Computed values

[DFT-HSE06] CrV3Se8 (R-3m) (remark: doubtful: the cells may be in different spin or electronic states, so their differences needn't come from the stated change): electronic density of states near the Fermi level (within about 0.4 eV) = 0.299 states/eV per atom, spin polarization around the Fermi energy = 65.84 %, largest single-site spin moment (m_max) = 3.010 μB
[DFT-HSE06] MnV5Si2 (P-4m2) (remark: doubtful: the average over energy may be far from the value at the Fermi level itself, and can even change the other way): electronic density of states near the Fermi level (within about 0.4 eV) = 0.425 states/eV per atom